Simulation summary

According to PET-OMAD-S (machine-learned potential), SnSiO4 in #65 (remark: without LO-TO splitting) has a top zone-centre optical mode of 822 cm-1.

According to r2SCAN, B19 VPt in #51 has an incompressibility of 261 GPa.

According to HSE06, Rb2ThCl4IBr in #8 (on the lattice of Cs2ThCl4IBr) has a mean nearest-neighbour (NN) spacing of 2.926 Å and a mean distance between the Rb site and its first-shell neighbors of 3.950 Å.

According to HSE06, SrHg2Ge2 in #139 has a ΔH_f of -0.21 eV/atom.

According to DD-r²SCANH, IrBiS in #29 (on the lattice of IrSbS) has a calculated direct band gap of 1.465 eV.

According to PBEsol, GdCuO2 in #166 has a lattice parameter a of 3.590 Å, a unit-cell edge length c of 16.88 Å, a calculated density of 6.686 g/cm³, a mean nearest-neighbour (NN) spacing of 1.923 Å and an average distance between Cu and its 2 nearest neighbours of 1.795 Å.

According to r2SCAN, HfZrMo2 in Fm-3m (on the lattice of HfTaMo2) (remark: doubtful: the average over energy may be far from the value at the Fermi level itself, and can even change the other way) has a DOS near E_F (about ±0.2 eV) of 1.517 states/eV per atom.

According to HISS+SOC, MgZn4Se2STe2 in #8 has a direction-averaged hole mass m_h (harmonic mean) of 0.329 mₑ and an energy relative to the composition-weighted average of MgZn4Se3Te2 and MgZn4S3Te2 in their Cm forms of 2.359 meV/atom.

According to vdW-DF2, Rb2LiIrI2Br4 in #12 has a calculated electronic band gap of 1.29 eV.

According to PBEsol, BaGa2Se4 in #87 has a lowest zone-center optical phonon frequency (negative if imaginary) of -55.01 cm-1.

According to DSH, BaMgTl2Cl6 in #148 has a calculated direct band gap of 6.628 eV.

According to HSE06+D3(BJ), ZrTiS6 in Pm has a calculated direct band gap of 1.475 eV.